First-principles data

tetragonal MoSi2 (I4/mmm), Ag(i) migration / r²SCAN / local magnetic moment on Ag in the transition state: 0.0 Bohr magnetons / saddle-point relaxation volume: 31.2 Å3 / shortest Ag-Si interatomic distance at the saddle point: 2.19 Å / shortest Ag-Mo interatomic distance at the saddle point: 2.49 Å
hexagonal Zr (P63/mmc), interstitial silver atom / r²SCAN / magnetic moment on the Ag atom: 0.0 Bohr magnetons / relaxation volume ΔV_rel: 20.4 Å3 / nearest Ag–Zr separation: 2.56 Å
cubic Ni (Fm-3m), foreign Ag atom on the (111) crystal face, unreconstructed vicinal (557), A-type steps, 12.0 Å terraces, Ag substituting for a surface-layer Ni atom at the step foot, one per 7.3 Å of step length / r2SCAN+rVV10 on rescaled PBEsol geometries / magnetic moment on the Ag atom: 0.0 Bohr magnetons
WSi2 (I4/mmm), Ag migration by the vacancy mechanism, on W's site, paired with a vacancy of W / r²SCAN / local magnetic moment on Ag in the transition state: 0.0 Bohr magnetons / saddle-point relaxation volume: 14.4 Å3 / shortest Ag-Si interatomic distance at the saddle point: 2.57 Å / shortest Ag-W interatomic distance at the saddle point: 3.16 Å